{"compound": "parallel bilayer of BN in Ab Ab stacking", "system": "at 2 GPa vertical pressure, sites listed from the bottom up, capitals for anions", "method": "r2SCAN+rVV10", "remark": "not checked against measurements", "energy (enthalpy) relative to Ab Bc stacking [meV per unit cell]": 46.31, "spacing of the atomic planes bounding the van der Waals gap [Å]": 3.400}